{"formula": "Ba2GeTe2Se2", "sg": "P2_1/m", "case": "T = 600 K", "xc": "r2SCAN+rVV10", "frequency below which heat is carried (50%) [cm-1]": 24, "frequency below which heat is carried (90%) [cm-1]": 80}
{"formula": "MnSrO2I", "sg": "Cmcm", "case": "T = 300 K", "xc": "r2SCAN+U", "frequency below which heat is carried (50%) [cm-1]": 93, "frequency below which heat is carried (90%) [cm-1]": 342}
{"formula": "Yb2TbPrS6", "sg": "P2_1/m", "case": "T = 600 K", "xc": "r2SCAN+rVV10", "frequency below which heat is carried (50%) [cm-1]": 43, "frequency below which heat is carried (90%) [cm-1]": 99}
{"formula": "Mo2La5O12", "sg": "P1", "case": "T = 600 K", "xc": "r2SCAN+U", "frequency below which heat is carried (50%) [cm-1]": 51, "frequency below which heat is carried (90%) [cm-1]": 139}